Simulation summary

We ran DFT (LDA) on Sn6AgNi [No. 143] (remark: doubtful: it includes the strain energy of another functional's geometry) and found that its energy relative to the ordered R-3 structure is 10.10 meV atom⁻¹. When CdHfF6 [P3] is calculated with BEEF-vdW (remark: doubtful: it includes the strain energy of another functional's geometry), the energy relative to the ordered R-3 structure is 71.51 meV atom⁻¹. When RuPdF6 [No. 147] is calculated with DFT (r2SCAN) (remark: doubtful: it includes the strain energy of another functional's geometry), the energy relative to the ordered R-3 structure is 81.16 meV atom⁻¹. When RhZnF6 [No. 147] is calculated with SevenNet-0 (machine-learned potential), the energy relative to the ordered R-3 structure is 104.6 meV atom⁻¹. When CaBiF6 [P3] is calculated with DFT-PBEsol, the energy relative to the ordered R-3 structure is 15.33 meV atom⁻¹.